Relaxed structures from a DFT study of Na at the Σ5 (210)[001] symmetric tilt grain boundary in bcc Mo

They can include metastable forms and reference structures, such as a clean host or a free molecule. Learned potentials proposed many of the starting structures, and made any amorphous part.

A periodic cell (145 Mo and 1 Na atoms), relaxed in r2SCAN with the first 21 atoms held:
146
Lattice="12.6031 0 0 0 7.0453 0 0 0 26.1918" pbc="T T T"
Mo 9.452 1.679 0
Mo 4.401 1.765 0.131
Mo 6.965 1.769 0.29
Mo 2.405 4.184 1.033
Mo 5.536 4.225 1.046
Mo 8.645 4.182 1.039
Mo 11.814 4.15 1.012
Mo 0.781 6.439 1.406
Mo 10.29 6.401 1.434
Mo 7.126 6.347 1.508
Mo 3.927 6.376 1.476
Mo 11.779 6.347 24.684
Mo 2.375 6.376 24.716
Mo 5.52 6.439 24.786
Mo 8.614 6.401 24.758
Mo 0.765 4.225 25.146
Mo 3.897 4.184 25.158
Mo 7.091 4.15 25.18
Mo 10.26 4.182 25.152
Mo 11.94 1.769 25.902
Mo 1.901 1.765 26.061
Mo 11.821 1.419 2.28
Mo 2.432 1.404 2.369
Mo 5.533 1.39 2.492
Mo 8.661 1.39 2.452
Mo 0.815 3.522 3.025
Mo 10.242 3.522 3.038
Mo 3.977 3.535 3.069
Mo 7.095 3.528 3.087
Mo 2.379 5.664 3.712
Mo 5.53 5.654 3.741
Mo 8.685 5.653 3.733
Mo 11.837 5.662 3.66
Mo 0.801 0.69 4.405
Mo 3.949 0.693 4.446
Mo 10.268 0.685 4.423
Mo 7.104 0.691 4.462
Mo 2.376 2.822 5.142
Mo 11.832 2.83 5.12
Mo 5.527 2.839 5.201
Mo 8.681 2.821 5.17
Mo 0.804 4.925 5.804
Mo 3.952 4.936 5.85
Mo 10.258 4.924 5.814
Mo 7.104 4.936 5.861
Mo 11.833 7.036 6.509
Mo 2.373 7.044 6.554
Mo 5.525 7.042 6.583
Mo 8.685 7.041 6.572
Mo 0.799 2.105 7.225
Mo 10.258 2.102 7.235
Mo 3.944 2.106 7.275
Mo 7.106 2.106 7.285
Mo 2.379 4.206 7.93
Mo 8.679 4.205 7.945
Mo 11.831 4.215 7.933
Mo 5.528 4.219 7.99
Mo 0.832 6.357 8.596
Mo 10.22 6.356 8.603
Mo 3.967 6.344 8.678
Mo 7.085 6.346 8.685
Mo 2.369 1.393 9.392
Mo 5.524 1.371 9.431
Mo 8.68 1.393 9.404
Mo 11.827 1.368 9.361
Mo 0.794 3.486 9.994
Mo 10.252 3.481 10.002
Mo 3.943 3.513 10.052
Mo 7.102 3.514 10.061
Na 11.821 5.705 10.633
Mo 2.356 5.64 10.654
Mo 8.694 5.639 10.671
Mo 5.523 5.617 10.838
Mo 3.996 0.628 11.672
Mo 7.046 0.622 11.683
Mo 0.91 0.72 11.706
Mo 10.132 0.711 11.715
Mo 11.823 2.788 12.049
Mo 2.336 2.874 12.058
Mo 5.517 2.9 12.087
Mo 8.703 2.866 12.065
Mo 0.563 5.272 12.88
Mo 10.513 5.261 12.915
Mo 3.007 5.38 13.148
Mo 8.062 5.353 13.167
Mo 5.529 5.28 13.401
Mo 0.804 2.928 14.115
Mo 3.957 2.861 14.139
Mo 7.066 2.85 14.145
Mo 10.213 2.916 14.125
Mo 11.813 0.63 14.5
Mo 2.329 0.681 14.536
Mo 8.685 0.677 14.549
Mo 5.505 0.706 14.604
Mo 0.814 5.649 15.391
Mo 10.191 5.647 15.413
Mo 3.942 5.665 15.566
Mo 7.073 5.665 15.572
Mo 11.804 3.535 16.131
Mo 2.375 3.522 16.154
Mo 5.506 3.527 16.191
Mo 8.631 3.517 16.165
Mo 0.771 1.391 16.765
Mo 3.929 1.401 16.828
Mo 7.077 1.398 16.837
Mo 10.229 1.388 16.779
Mo 2.345 6.365 17.525
Mo 8.658 6.361 17.538
Mo 11.803 6.364 17.506
Mo 5.504 6.358 17.568
Mo 0.776 4.229 18.211
Mo 10.227 4.228 18.222
Mo 3.931 4.223 18.279
Mo 7.078 4.22 18.292
Mo 2.349 2.118 18.926
Mo 8.651 2.114 18.939
Mo 11.799 2.12 18.908
Mo 5.502 2.111 18.961
Mo 0.772 0.009 19.608
Mo 10.223 0.007 19.62
Mo 3.924 0.009 19.665
Mo 7.079 0.008 19.682
Mo 2.349 4.949 20.349
Mo 11.8 4.949 20.328
Mo 5.503 4.941 20.384
Mo 8.652 4.943 20.364
Mo 0.77 2.841 20.996
Mo 10.223 2.84 21.014
Mo 3.922 2.839 21.057
Mo 7.073 2.836 21.082
Mo 2.353 0.701 21.747
Mo 11.798 0.701 21.723
Mo 5.5 0.699 21.79
Mo 8.64 0.697 21.767
Mo 0.772 5.659 22.448
Mo 3.925 5.667 22.497
Mo 7.073 5.673 22.528
Mo 10.223 5.661 22.465
Mo 2.328 3.537 23.124
Mo 8.665 3.533 23.146
Mo 11.813 3.532 23.101
Mo 5.492 3.529 23.166
Mo 0.767 1.389 23.71
Mo 10.241 1.399 23.737
Mo 3.87 1.41 23.823
Mo 7.085 1.423 23.917

A slab (145 Mo and 1 Na atoms), relaxed in r2SCAN with the first 21 atoms held:
146
Lattice="12.6031 0 0 0 7.0453 0 0 0 38.36" pbc="T T F"
Mo 2.376 6.385 17.696
Mo 5.518 6.445 17.735
Mo 8.611 6.407 17.716
Mo 11.773 6.369 17.674
Mo 0.765 4.234 18.107
Mo 3.894 4.19 18.112
Mo 7.087 4.167 18.13
Mo 10.257 4.192 18.113
Mo 11.947 1.785 18.876
Mo 1.913 1.766 19.008
Mo 9.458 1.677 19.153
Mo 4.397 1.759 19.28
Mo 6.964 1.787 19.431
Mo 2.398 4.194 20.187
Mo 5.528 4.236 20.19
Mo 8.638 4.195 20.188
Mo 11.805 4.174 20.171
Mo 0.776 6.447 20.563
Mo 3.915 6.391 20.597
Mo 7.118 6.372 20.633
Mo 10.282 6.41 20.575
Mo 5.482 4.866 6.5
Mo 8.651 4.864 6.497
Mo 0.768 2.696 7.139
Mo 3.973 2.868 7.113
Mo 7.068 2.873 7.06
Mo 10.162 2.871 7.109
Mo 2.329 0.795 7.703
Mo 5.486 0.789 7.721
Mo 8.65 0.788 7.716
Mo 11.809 0.796 7.7
Mo 7.067 5.641 8.32
Mo 3.934 5.66 8.335
Mo 10.203 5.662 8.33
Mo 0.768 5.752 8.42
Mo 2.341 3.555 9.048
Mo 11.796 3.557 9.044
Mo 5.494 3.533 9.12
Mo 8.642 3.532 9.116
Mo 0.768 1.43 9.794
Mo 3.904 1.419 9.777
Mo 7.067 1.401 9.782
Mo 10.232 1.419 9.771
Mo 2.332 6.352 10.459
Mo 5.479 6.352 10.503
Mo 8.656 6.352 10.497
Mo 11.806 6.352 10.455
Mo 0.768 4.243 11.176
Mo 3.912 4.25 11.189
Mo 7.067 4.253 11.216
Mo 10.225 4.251 11.18
Mo 2.347 2.131 11.891
Mo 5.497 2.131 11.915
Mo 8.637 2.13 11.91
Mo 11.792 2.13 11.886
Mo 0.77 0.02 12.575
Mo 3.926 0.023 12.603
Mo 7.066 0.029 12.628
Mo 10.209 0.022 12.59
Mo 2.347 4.966 13.306
Mo 5.496 4.956 13.329
Mo 8.637 4.957 13.322
Mo 11.793 4.966 13.296
Mo 0.768 2.858 13.96
Mo 3.921 2.857 13.999
Mo 7.067 2.852 14.026
Mo 10.214 2.858 13.978
Mo 2.351 0.714 14.714
Mo 5.496 0.712 14.736
Mo 8.633 0.709 14.724
Mo 11.792 0.714 14.699
Mo 0.769 5.676 15.411
Mo 3.923 5.682 15.441
Mo 10.214 5.676 15.427
Mo 7.066 5.686 15.47
Mo 5.485 3.546 16.11
Mo 8.66 3.548 16.102
Mo 2.324 3.556 16.085
Mo 11.808 3.552 16.071
Mo 0.764 1.407 16.666
Mo 10.239 1.412 16.7
Mo 3.874 1.422 16.769
Mo 7.082 1.433 16.865
Mo 11.809 1.437 21.443
Mo 2.417 1.424 21.524
Mo 5.529 1.409 21.631
Mo 8.657 1.415 21.604
Mo 0.803 3.544 22.181
Mo 7.088 3.548 22.226
Mo 3.966 3.559 22.218
Mo 10.236 3.555 22.202
Mo 11.83 5.688 22.836
Mo 2.368 5.683 22.861
Mo 5.522 5.676 22.885
Mo 8.679 5.678 22.874
Mo 0.795 0.716 23.566
Mo 3.94 0.711 23.581
Mo 7.102 0.714 23.608
Mo 10.263 0.709 23.568
Mo 2.369 2.857 24.298
Mo 5.524 2.862 24.337
Mo 8.678 2.858 24.323
Mo 11.829 2.856 24.28
Mo 0.795 4.953 24.96
Mo 3.943 4.97 25.004
Mo 7.101 4.959 24.99
Mo 10.256 4.965 24.994
Mo 2.362 0.026 25.697
Mo 5.523 0.024 25.716
Mo 8.681 0.022 25.709
Mo 11.834 0.026 25.682
Mo 0.797 2.144 26.401
Mo 3.943 2.117 26.395
Mo 7.102 2.135 26.415
Mo 10.256 2.116 26.389
Mo 5.525 4.25 27.12
Mo 8.677 4.249 27.113
Mo 2.367 4.254 27.107
Mo 11.831 4.252 27.099
Mo 0.796 6.349 27.782
Mo 7.101 6.347 27.809
Mo 10.253 6.356 27.847
Mo 3.946 6.357 27.854
Mo 2.369 1.423 28.521
Mo 5.532 1.417 28.531
Mo 8.671 1.416 28.525
Mo 11.83 1.422 28.516
Mo 3.947 3.527 29.175
Mo 10.253 3.527 29.17
Mo 0.798 3.584 29.234
Mo 7.1 3.567 29.235
Mo 2.384 5.662 29.971
Mo 5.526 5.665 29.961
Mo 8.675 5.664 29.958
Mo 11.816 5.66 29.967
Mo 0.797 0.786 30.524
Mo 7.1 0.759 30.558
Mo 3.949 0.852 30.641
Mo 10.25 0.852 30.636
Mo 2.391 2.848 31.228
Mo 5.509 2.821 31.209
Mo 8.692 2.819 31.206
Mo 11.808 2.846 31.226
Mo 3.961 4.836 31.757
Mo 10.239 4.836 31.753
Na 0.797 5.538 32.847

A slab (145 Mo and 1 Na atoms), relaxed in r2SCAN with the first 21 atoms held:
146
Lattice="12.6031 0 0 0 7.0453 0 0 0 38.36" pbc="T T F"
Mo 2.376 6.385 17.696
Mo 5.518 6.445 17.735
Mo 8.611 6.407 17.716
Mo 11.773 6.369 17.674
Mo 0.765 4.234 18.107
Mo 3.894 4.19 18.112
Mo 7.087 4.167 18.13
Mo 10.257 4.192 18.113
Mo 11.947 1.785 18.876
Mo 1.913 1.766 19.008
Mo 9.458 1.677 19.153
Mo 4.397 1.759 19.28
Mo 6.964 1.787 19.431
Mo 2.398 4.194 20.187
Mo 5.528 4.236 20.19
Mo 8.638 4.195 20.188
Mo 11.805 4.174 20.171
Mo 0.776 6.447 20.563
Mo 3.915 6.391 20.597
Mo 7.118 6.372 20.633
Mo 10.282 6.41 20.575
Na 8.804 5.484 5.512
Mo 5.498 4.838 6.525
Mo 3.955 2.826 7.112
Mo 7.039 2.853 7.089
Mo 0.772 2.695 7.154
Mo 10.2 2.701 7.157
Mo 2.333 0.766 7.725
Mo 5.49 0.832 7.696
Mo 11.793 0.789 7.695
Mo 8.646 0.777 7.753
Mo 3.932 5.635 8.341
Mo 7.046 5.633 8.327
Mo 0.78 5.73 8.408
Mo 10.209 5.715 8.411
Mo 11.794 3.546 9.038
Mo 2.337 3.555 9.05
Mo 5.493 3.537 9.13
Mo 8.65 3.568 9.052
Mo 0.764 1.42 9.801
Mo 3.909 1.413 9.784
Mo 7.072 1.418 9.793
Mo 10.228 1.422 9.807
Mo 11.796 6.349 10.447
Mo 2.337 6.348 10.471
Mo 5.493 6.353 10.47
Mo 8.65 6.351 10.493
Mo 0.764 4.236 11.174
Mo 3.915 4.244 11.196
Mo 7.075 4.247 11.204
Mo 10.22 4.24 11.184
Mo 2.348 2.134 11.892
Mo 5.495 2.124 11.915
Mo 8.639 2.138 11.9
Mo 11.793 2.124 11.893
Mo 0.773 0.014 12.584
Mo 3.925 0.019 12.608
Mo 7.068 0.021 12.624
Mo 10.208 0.015 12.592
Mo 2.347 4.963 13.308
Mo 5.496 4.962 13.315
Mo 8.638 4.957 13.322
Mo 11.793 4.968 13.289
Mo 0.77 2.858 13.964
Mo 3.921 2.855 14.003
Mo 7.067 2.853 14.026
Mo 10.214 2.853 13.981
Mo 2.351 0.714 14.709
Mo 5.496 0.712 14.735
Mo 8.632 0.712 14.722
Mo 11.793 0.713 14.703
Mo 0.77 5.674 15.416
Mo 3.923 5.682 15.446
Mo 10.214 5.676 15.427
Mo 7.066 5.688 15.473
Mo 5.487 3.55 16.103
Mo 8.659 3.548 16.102
Mo 2.325 3.553 16.083
Mo 11.807 3.552 16.069
Mo 0.765 1.405 16.669
Mo 10.238 1.411 16.702
Mo 3.876 1.421 16.772
Mo 7.081 1.435 16.867
Mo 11.807 1.435 21.444
Mo 2.417 1.422 21.523
Mo 5.529 1.409 21.633
Mo 8.655 1.415 21.605
Mo 0.802 3.542 22.181
Mo 7.088 3.55 22.226
Mo 3.967 3.556 22.212
Mo 10.234 3.552 22.196
Mo 11.829 5.687 22.835
Mo 2.368 5.682 22.859
Mo 5.521 5.677 22.888
Mo 8.68 5.678 22.877
Mo 0.795 0.711 23.564
Mo 3.939 0.712 23.582
Mo 7.102 0.714 23.604
Mo 10.263 0.71 23.569
Mo 2.37 2.856 24.297
Mo 5.522 2.864 24.341
Mo 8.679 2.859 24.326
Mo 11.828 2.855 24.279
Mo 0.795 4.948 24.959
Mo 3.942 4.964 24.992
Mo 7.101 4.962 24.993
Mo 10.257 4.959 24.982
Mo 2.364 0.029 25.695
Mo 5.521 0.027 25.722
Mo 8.682 0.025 25.715
Mo 11.832 0.029 25.681
Mo 0.797 2.135 26.387
Mo 3.942 2.124 26.401
Mo 7.101 2.132 26.417
Mo 10.257 2.123 26.395
Mo 2.371 4.255 27.1
Mo 5.529 4.255 27.125
Mo 8.672 4.253 27.118
Mo 11.826 4.253 27.092
Mo 0.796 6.348 27.772
Mo 7.101 6.346 27.824
Mo 3.958 6.352 27.829
Mo 10.241 6.351 27.822
Mo 2.376 1.409 28.536
Mo 5.535 1.426 28.535
Mo 8.666 1.425 28.53
Mo 11.822 1.408 28.531
Mo 0.798 3.533 29.183
Mo 3.951 3.527 29.197
Mo 10.248 3.527 29.192
Mo 7.1 3.57 29.246
Mo 2.379 5.656 29.972
Mo 5.527 5.7 29.957
Mo 8.673 5.699 29.953
Mo 11.82 5.655 29.968
Mo 0.797 0.771 30.572
Mo 3.967 0.805 30.61
Mo 7.1 0.767 30.575
Mo 10.231 0.804 30.605
Mo 5.473 2.874 31.192
Mo 8.727 2.873 31.19
Mo 2.351 2.885 31.272
Mo 11.847 2.882 31.269
Mo 3.909 4.893 31.801
Mo 10.29 4.894 31.797
Mo 0.795 4.777 31.854

A slab (146 Mo and 1 Na atoms), relaxed in r2SCAN with the first 21 atoms held:
147
Lattice="12.6031 0 0 0 7.0453 0 0 0 38.36" pbc="T T F"
Mo 2.376 6.385 17.696
Mo 5.518 6.445 17.735
Mo 8.611 6.407 17.716
Mo 11.773 6.369 17.674
Mo 0.765 4.234 18.107
Mo 3.894 4.19 18.112
Mo 7.087 4.167 18.13
Mo 10.257 4.192 18.113
Mo 11.947 1.785 18.876
Mo 1.913 1.766 19.008
Mo 9.458 1.677 19.153
Mo 4.397 1.759 19.28
Mo 6.964 1.787 19.431
Mo 2.398 4.194 20.187
Mo 5.528 4.236 20.19
Mo 8.638 4.195 20.188
Mo 11.805 4.174 20.171
Mo 0.776 6.447 20.563
Mo 3.915 6.391 20.597
Mo 7.118 6.372 20.633
Mo 10.282 6.41 20.575
Na 2.229 5.467 5.506
Mo 5.494 4.82 6.498
Mo 8.643 4.871 6.504
Mo 0.76 2.681 7.135
Mo 3.961 2.874 7.074
Mo 7.068 2.85 7.061
Mo 10.171 2.858 7.111
Mo 2.328 0.804 7.725
Mo 5.488 0.79 7.716
Mo 8.658 0.785 7.713
Mo 11.807 0.779 7.694
Mo 7.08 5.638 8.328
Mo 3.928 5.655 8.316
Mo 10.21 5.66 8.334
Mo 0.761 5.741 8.42
Mo 2.34 3.563 9.039
Mo 5.494 3.532 9.124
Mo 8.643 3.526 9.116
Mo 11.795 3.553 9.051
Mo 0.765 1.431 9.797
Mo 3.911 1.424 9.777
Mo 7.067 1.398 9.78
Mo 10.229 1.417 9.777
Mo 8.652 6.347 10.489
Mo 2.333 6.35 10.465
Mo 5.481 6.35 10.5
Mo 11.804 6.351 10.462
Mo 0.768 4.244 11.178
Mo 7.064 4.248 11.212
Mo 10.224 4.247 11.181
Mo 3.911 4.251 11.184
Mo 2.347 2.132 11.888
Mo 5.496 2.128 11.914
Mo 8.637 2.126 11.909
Mo 11.792 2.127 11.888
Mo 0.771 0.019 12.577
Mo 3.926 0.021 12.6
Mo 7.065 0.024 12.626
Mo 10.209 0.02 12.592
Mo 2.347 4.964 13.306
Mo 5.495 4.954 13.327
Mo 8.638 4.955 13.321
Mo 11.793 4.964 13.298
Mo 0.768 2.858 13.96
Mo 3.921 2.855 13.998
Mo 7.066 2.85 14.025
Mo 10.214 2.857 13.98
Mo 2.351 0.714 14.713
Mo 5.496 0.711 14.736
Mo 8.633 0.708 14.725
Mo 11.791 0.712 14.7
Mo 0.769 5.676 15.412
Mo 3.923 5.682 15.44
Mo 10.213 5.675 15.428
Mo 7.065 5.686 15.47
Mo 5.486 3.546 16.11
Mo 8.659 3.546 16.103
Mo 2.324 3.555 16.086
Mo 11.808 3.55 16.072
Mo 0.764 1.406 16.667
Mo 10.239 1.411 16.7
Mo 3.875 1.421 16.769
Mo 7.081 1.432 16.864
Mo 11.807 1.435 21.444
Mo 2.417 1.423 21.524
Mo 5.528 1.41 21.633
Mo 8.655 1.415 21.605
Mo 0.802 3.543 22.18
Mo 7.088 3.55 22.226
Mo 3.967 3.557 22.212
Mo 10.234 3.552 22.196
Mo 11.829 5.687 22.836
Mo 2.368 5.683 22.859
Mo 5.521 5.677 22.888
Mo 8.68 5.679 22.877
Mo 0.795 0.712 23.564
Mo 3.939 0.713 23.582
Mo 7.102 0.715 23.604
Mo 10.263 0.71 23.569
Mo 2.369 2.856 24.297
Mo 5.522 2.864 24.341
Mo 8.679 2.86 24.326
Mo 11.828 2.855 24.279
Mo 0.795 4.948 24.959
Mo 3.942 4.965 24.992
Mo 7.101 4.963 24.993
Mo 10.257 4.96 24.981
Mo 2.364 0.03 25.695
Mo 5.521 0.027 25.722
Mo 8.682 0.026 25.715
Mo 11.832 0.03 25.681
Mo 0.796 2.135 26.387
Mo 3.942 2.124 26.401
Mo 7.101 2.133 26.417
Mo 10.257 2.124 26.395
Mo 2.371 4.255 27.1
Mo 5.529 4.255 27.125
Mo 8.672 4.254 27.118
Mo 11.826 4.254 27.092
Mo 0.796 6.348 27.771
Mo 7.101 6.347 27.824
Mo 3.958 6.353 27.829
Mo 10.241 6.351 27.822
Mo 2.376 1.409 28.536
Mo 5.535 1.427 28.535
Mo 8.666 1.426 28.53
Mo 11.822 1.408 28.531
Mo 0.798 3.534 29.183
Mo 3.951 3.528 29.197
Mo 10.248 3.528 29.192
Mo 7.1 3.57 29.246
Mo 2.378 5.657 29.972
Mo 5.527 5.7 29.957
Mo 8.673 5.699 29.953
Mo 11.82 5.656 29.968
Mo 0.797 0.772 30.572
Mo 3.967 0.806 30.61
Mo 7.1 0.768 30.575
Mo 10.231 0.805 30.605
Mo 5.474 2.875 31.192
Mo 8.726 2.873 31.19
Mo 2.351 2.885 31.272
Mo 11.846 2.883 31.269
Mo 3.909 4.894 31.801
Mo 10.29 4.895 31.797
Mo 0.795 4.778 31.854

A slab (145 Mo and 1 Na atoms), relaxed in r2SCAN with the first 21 atoms held:
146
Lattice="12.6031 0 0 0 7.0453 0 0 0 38.36" pbc="T T F"
Mo 2.376 6.385 17.696
Mo 5.518 6.445 17.735
Mo 8.611 6.407 17.716
Mo 11.773 6.369 17.674
Mo 0.765 4.234 18.107
Mo 3.894 4.19 18.112
Mo 7.087 4.167 18.13
Mo 10.257 4.192 18.113
Mo 11.947 1.785 18.876
Mo 1.913 1.766 19.008
Mo 9.458 1.677 19.153
Mo 4.397 1.759 19.28
Mo 6.964 1.787 19.431
Mo 2.398 4.194 20.187
Mo 5.528 4.236 20.19
Mo 8.638 4.195 20.188
Mo 11.805 4.174 20.171
Mo 0.776 6.447 20.563
Mo 3.915 6.391 20.597
Mo 7.118 6.372 20.633
Mo 10.282 6.41 20.575
Mo 5.481 4.864 6.501
Mo 8.651 4.862 6.497
Mo 0.768 2.693 7.139
Mo 3.972 2.866 7.113
Mo 7.067 2.87 7.06
Mo 10.162 2.868 7.109
Mo 2.329 0.793 7.703
Mo 5.486 0.787 7.721
Mo 8.65 0.786 7.717
Mo 11.809 0.794 7.699
Mo 7.067 5.639 8.32
Mo 3.933 5.657 8.335
Mo 10.203 5.659 8.33
Mo 0.767 5.75 8.42
Mo 2.341 3.553 9.048
Mo 11.796 3.555 9.044
Mo 5.494 3.531 9.12
Mo 8.642 3.53 9.116
Mo 0.768 1.428 9.794
Mo 3.904 1.417 9.778
Mo 7.067 1.398 9.782
Mo 10.232 1.417 9.771
Mo 2.332 6.35 10.459
Mo 5.479 6.35 10.503
Mo 8.656 6.35 10.497
Mo 11.806 6.35 10.455
Mo 0.767 4.24 11.177
Mo 3.912 4.248 11.189
Mo 10.224 4.249 11.18
Mo 7.067 4.251 11.216
Mo 2.347 2.129 11.891
Mo 5.497 2.129 11.915
Mo 8.637 2.128 11.91
Mo 11.792 2.128 11.886
Mo 0.77 0.018 12.575
Mo 3.926 0.021 12.603
Mo 7.066 0.027 12.629
Mo 10.209 0.021 12.59
Mo 2.347 4.964 13.306
Mo 5.496 4.954 13.329
Mo 8.637 4.955 13.322
Mo 11.793 4.964 13.296
Mo 0.768 2.857 13.96
Mo 3.921 2.855 13.999
Mo 7.067 2.85 14.027
Mo 10.214 2.857 13.978
Mo 2.351 0.713 14.714
Mo 5.496 0.711 14.736
Mo 8.633 0.708 14.725
Mo 11.792 0.712 14.699
Mo 0.769 5.675 15.411
Mo 3.924 5.681 15.441
Mo 10.214 5.675 15.427
Mo 7.066 5.685 15.47
Mo 5.486 3.545 16.111
Mo 8.66 3.546 16.102
Mo 2.324 3.555 16.086
Mo 11.808 3.551 16.071
Mo 0.764 1.406 16.666
Mo 10.239 1.411 16.701
Mo 3.874 1.421 16.77
Mo 7.082 1.432 16.865
Mo 11.809 1.436 21.438
Mo 2.417 1.423 21.519
Mo 5.529 1.408 21.634
Mo 8.656 1.413 21.606
Mo 0.803 3.545 22.185
Mo 3.969 3.556 22.212
Mo 7.089 3.552 22.231
Mo 10.233 3.552 22.195
Mo 11.828 5.689 22.831
Mo 2.371 5.685 22.855
Mo 5.523 5.676 22.891
Mo 8.679 5.678 22.88
Mo 0.796 0.71 23.559
Mo 3.942 0.716 23.591
Mo 7.102 0.716 23.607
Mo 10.26 0.714 23.578
Mo 2.37 2.855 24.287
Mo 5.527 2.859 24.344
Mo 8.675 2.855 24.329
Mo 11.829 2.853 24.269
Mo 0.796 4.952 24.958
Mo 3.943 4.96 24.989
Mo 7.102 4.966 25.004
Mo 10.257 4.955 24.977
Mo 2.367 0.029 25.688
Mo 5.528 0.029 25.729
Mo 8.677 0.027 25.722
Mo 11.83 0.029 25.674
Mo 0.797 2.137 26.372
Mo 3.952 2.125 26.414
Mo 7.102 2.13 26.437
Mo 10.248 2.124 26.408
Mo 8.668 4.25 27.102
Mo 2.373 4.254 27.085
Mo 5.535 4.251 27.109
Mo 11.825 4.252 27.078
Mo 0.797 6.358 27.761
Mo 3.956 6.353 27.816
Mo 10.244 6.351 27.809
Mo 7.101 6.371 27.876
Mo 2.371 1.412 28.527
Mo 11.828 1.41 28.523
Mo 5.536 1.437 28.567
Mo 8.668 1.437 28.56
Mo 0.798 3.541 29.166
Mo 3.95 3.55 29.191
Mo 10.25 3.549 29.185
Mo 7.101 3.562 29.263
Mo 5.457 5.693 29.886
Mo 8.743 5.692 29.881
Mo 2.364 5.661 29.957
Mo 11.836 5.66 29.954
Mo 0.798 0.785 30.559
Mo 3.967 0.796 30.575
Mo 10.232 0.796 30.568
Mo 5.442 2.988 31.158
Mo 8.759 2.986 31.155
Mo 2.34 2.888 31.259
Mo 11.859 2.887 31.258
Mo 3.925 4.92 31.787
Mo 10.275 4.92 31.782
Mo 0.796 4.767 31.857
Na 7.102 0.145 32.177
